First-principles data

Within r2SCAN, Pd$_{12}$ZrGe$_{2}$Si$_{3}$ (P$\bar{6}$) (remark: doubtful: the cell and its end members may not have kept one structure) is found to have an alloy formation enthalpy from the P$\bar{6}$ parent compounds Pd$_{4}$GeSi and Pd$_{4}$ZrSi of 0.004 meV/atom.